Formula	Case	Functional	Remark	Length of the new O-N bond in the product [Å]
amorphous SiO2 with 4.1 F per nm²	etch step (*O)SiF3 + FNO(g) → *ONO + SiF4(g) (FNO breaking the last Si-O back bond; once the site has reacted with 2 HF), at the Si that starts bonded to F at 1.56, F at 1.57, F at 1.57 and O at 1.60 Å, whose 1.60 Å bond breaks, 1.45 nm² cell	r2SCAN+rVV10	one patch of a glass that a learned potential made; one site of one small amorphous model; the surface is metastable, as it has a lower form	1.61